Computed values

the reaction AlHF2* → AlHF* + F* on Mo(110); harmonic transition-state theory on rev-vdW-DF2 (remark: this method missed its lab check on barriers); log10 of the reverse rate constant in s⁻¹ at 300 °C, per site at unit coverages: 12.2; log10 of the reaction probability per incident gas molecule at 300 °C: 0.0